DFT results

formula, space group, method, result
MgMnB4, Cmmm, DFT-PBE, net magnetic moment 0.0 μB per atom
MoNbO6Rb, "P41, tetragonal", "r2SCAN, Reuss's bound at 300 K", Reuss bulk modulus at 300 K by r2SCAN 70.8 GPa